DFT results

At the mBEEF level, the (110) surface of Ta5Cr (C2/m) (9.1 Å film) shows a WF of 3.68 eV.